When NaP2S6Sc (space group P-31c, #163) is calculated with r2SCAN, the net magnetic moment μ is 0.0 μB per atom.

When CuSb4Sc2 (space group P-4m2, #115) is calculated with r2SCAN+rVV10, the net magnetic moment μ is 0.0 μB per atom.

When AgO4Pd3 (space group Pm-3n, #223) is calculated with r2SCAN, the net magnetic moment μ is 0.1 μB per atom.

When CuTe31Zr32 (space group Cm, #8) is calculated with r2SCAN (remark: the magnetic order is undecided), the net magnetic moment μ is 0.0 μB per atom.

We ran r2SCAN on AuGeTe (space group Pca21) and found that its net magnetic moment μ is 0.0 μB per atom.

When tetradymite-type Hf2PTe2 (space group R-3m) is calculated with r2SCAN+D4, the net magnetic moment μ is 0.0 μB per atom.

When Hg2Nb2O7 (space group Fd-3m) is calculated with r2SCAN+rVV10, the net magnetic moment μ is 0.0 μB per atom.

We ran HSE06 on clinopyroxene CaZnGe2O6 (space group C2/c) and found that its net magnetic moment μ is 0.0 μB per atom.